Within optB88-vdW//r2SCAN+rVV10, the reaction O-H* + Ru(tmm)(CO)3 → O-Ru(CO)3(tmm·H)* (Ru(tmm)(CO)3 = tricarbonyl(trimethylenemethane)ruthenium) on aminated (001) surface of monoclinic HfO2 with bridging NH2 and OH densities of 3.8 and 3.8 nm⁻², respectively (1.06 nm² periodic slab model) (remark: not checked against measurements; the slab has a lower form) is found to have a reaction energy (from the separated reactants to the adsorbed products) of -0.81 eV.